Simulation summary

Task: estimate the ωB97X-D3(BJ) result for gaseous Pt(CO)2(thf)⁺ (doublet, cation of: dicarbonyl(tetrahydrofuran)platinum).
Answer: minimum Pt–C distance between central atom and ligand 1.911 Å, longest centre–ligand distance r_max(Pt–C) 1.985 Å, distance from central Pt to ligand O 2.087 Å, C–Pt–C valence angle 98 deg, smallest C–Pt–O bond angle 101 deg and largest ∠C–Pt–O 160 deg